DFT results

[OFR2] La8Ir3Te4Se (R-3m), neutral vacant iridium site, supercell size: 32 atoms, reference: pure elements (remark: doubtful: it includes the strain energy of another functional's geometry): formation energy = 1.9 eV
[WC] ScZn3InO6 (R3m), neutral vacant oxygen site (site 4 of 6), supercell size: 33 atoms, reference: pure elements (remark: doubtful: it includes the strain energy of another functional's geometry): formation energy = 6.2 eV
[MS-PBEl] RuAl12 (Im-3), neutral ruthenium-on-aluminum antisite defect, aluminum-rich, 26 atoms/cell (remark: doubtful: it includes the strain energy of another functional's geometry): formation energy = 1.6 eV
[DFT-r2SCAN] Ca2ZnGa3Al4 (P-4m2), neutral aluminum-on-gallium antisite defect (4-fold site), supercell size: 30 atoms, reference: pure elements: formation energy = 0.2 eV
[r2SCAN+rVV10] SrIrZnGa (R3m), neutral vacant strontium site, supercell size: 32 atoms, reference: pure elements: formation energy = 3.1 eV
[optB88-vdW] La8RuIrPt2 (P2/m), neutral iridium-on-platinum antisite defect, supercell size: 24 atoms, reference: pure elements (remark: doubtful: it includes the strain energy of another functional's geometry): formation energy = 0.5 eV
[DFT-PBEsol] Mg5AuZn2 (Fmmm), neutral magnesium-on-zinc antisite defect, supercell size: 32 atoms, reference: pure elements: formation energy = 0.9 eV
[SCAN+rVV10] PbSn2SSe2 (I4/mmm), neutral vacant selenium site, supercell size: 30 atoms, reference: pure elements (remark: doubtful: it includes the strain energy of another functional's geometry): formation energy = 1.9 eV
[DFT-r2SCAN] AlPO4 (Cmcm), neutral vacant oxygen site (3-fold site), supercell size: 48 atoms, reference: pure elements: formation energy = 5.8 eV
[rev-vdW-DF2] ordered PtS0.5Se0.75Te0.75 (Pm), neutral selenium-on-tellurium antisite defect (site 3 of 3), supercell size: 24 atoms, reference: pure elements (remark: doubtful: it includes the strain energy of another functional's geometry): formation energy = -0.3 eV
[DFT-r2SCAN] TiPt (P4/mmm), neutral oxygen interstitial defect, titanium-rich, 32 atoms/cell: formation energy = -2.9 eV
[DFT-r2SCAN] KNiRhCl6 (P312), neutral Cl vacancy, 27-atom cell, from the pure elements (remark: doubtful: it includes the strain energy of another functional's geometry): formation energy = 2.8 eV
[PET-OMat-S (machine-learned potential)] NbMo3As6 (Cm), neutral vacant arsenic site (site 4 of 6), supercell size: 30 atoms, reference: pure elements: formation energy = 2.6 eV
[SOGGA] Ti2Pt (I4/mmm), neutral N interstitial, 27-atom cell, from the pure elements (remark: doubtful: it includes the strain energy of another functional's geometry): formation energy = -2.3 eV
[r2SCAN+D3(BJ)+SOC] ordered Ag2Se0.25Te0.75 (P1), neutral vacant silver site (next to 3 Ag, 1 Se and 3 Te), supercell size: 24 atoms, reference: pure elements (remark: doubtful: it includes the strain energy of another functional's geometry): formation energy = 0.6 eV
[DFT-PBEsol] ordered Mg0.125Cd0.125Zn0.75O (P3m1), neutral vacant zinc site (site 2 of 2), supercell size: 32 atoms, reference: pure elements: formation energy = 5.7 eV